Simulation summary

[DFT (r2SCAN)] Co substituting for Ni at the Σ9 (221)[1-10] symmetric tilt grain boundary in CsCl-type NiAl, 1.35 solute atoms per nm² (remark: a lower structure may exist; the solute's site lies off the boundary plane; the functionals differ on the solute's moment): m_Co, magnetic moment of the Co solute = 0.54 μB